- 4H-SiC (P63mc), Gd-for-Si substitution (GdSi), polytype 4H, cubic (k) Si lattice site, charge state q = -1: HSE06 (remark: from a small supercell, whose images affect the defect strongly) d_Gd–C (3 nearest C) 2.20 Å, longitudinal force constant ΦL(Gd–C) for the 3 C atoms nearest to Gd 13.6 eV/Å², separation between gadolinium and its 4th closest neighboring carbon atom 2.24 Å, bond-stretching force constant k between Gd and its 4th closest C atom 11.7 eV/Å²